Within r²SCAN+rVV10, Sb16Te3 (R-3m) is found to have a formation energy from the elements of -0.03 eV atom⁻¹. Within DFT-r2SCAN, the (110) surface of SrCaYBiO6 (P21) is found to have a surface energy γ of 1.18 J m-2.